amorphous phase of InGaZnO₄ (270 K/ps quench), O vacancy (charge +1; the missing O was bonded to 1 In, 1 Ga and 2 Zn; nearest metals Ga at 1.8 Å, Zn at 2.1 Å, In at 2.3 Å, Zn at 2.7 Å and Ga at 3.5 Å) by HSE06 hybrid DFT (remark: not checked against measurements; a learned potential made the glass; it may ionize in a larger cell) -> energy relative to the average of the two neighboring charge states (positive if this form is never stable) 0.78 eV
amorphous Ga2O3, O vacancy (charge +1; the missing O was bonded to 3 Ga; nearest metals Ga at 1.8 Å, Ga at 1.8 Å, Ga at 2.8 Å, Ga at 3.1 Å and Ga at 3.6 Å) by HSE06 hybrid DFT (remark: not checked against measurements; a learned potential made the glass) -> energy relative to the average of the two neighboring charge states (positive if this form is never stable) 0.88 eV